1. BaTiRhP2 in F222: vdW-DF density of states N(E) averaged over approximately E$_F$ ± 0.4 eV 0.521 states/eV per atom
2. CaMn$_2$Bi$_2$ in P$\bar{3}$m1: DFT-PBEsol (remark: not the ground state) volume per atom 26 Å³/atom
3. ScGa$_2$AlN$_4$ in Amm2: mBEEF ΔH$_f$ -1.1 eV atom⁻¹
4. MnHfF$_6$ in R$\bar{3}$: DFT-PBEsol volume per atom 17 Å³/atom
5. Rb$_2$CaCl$_2$I$_2$ in I4/mmm: rev-vdW-DF2 volume per atom 38 Å³/atom
6. Ca2CuO3 in Immm, +2% biaxial strain in the (100) plane, other dimensions held: optB88-vdW density of states N(E) averaged over approximately E$_F$ ± 0.2 eV 0.125 states/eV per atom
7. MoN$_2$ in P$\bar{6}$m2, +0.75% biaxial strain in the (0001) plane: DFT-r2SCAN relative change in the (0001) interplanar spacing -0.281 %
8. Mg$_2$NiN$_2$ in C2/m, -1.5% biaxial strain in the (001) plane: PET-MAD-S 1.6 (machine-learned potential) (remark: without LO-TO splitting) highest optical phonon frequency at Γ 702 1/cm